Calculated properties

zinc-blende MgSe (F-43m)
functional: r2SCAN+rVV10
shear modulus: 17 GPa
Young's modulus: 46 GPa

Ag2TiTeO6 (R3)
functional: HSE06
calculated least direct gap: 2.43 eV
calculated band gap with spin-orbit coupling: 2.36 eV

K₂Hf₂S₅ (No. 15)
functional: a photodiode's simulation (drift-diffusion, with HSE06's gap and carriers and r2SCAN+rVV10's spectrum)
bandwidth-efficiency product: 0.00 GHz
quantum efficiency at 850 nm: 0.00 %

NiBSe₃ (No. 12)
functional: HSE06, on the structure from r2SCAN+rVV10, of the electrons alone, at long wavelengths
birefringence in HSE06: 1.580
refractive index in HSE06: 3.973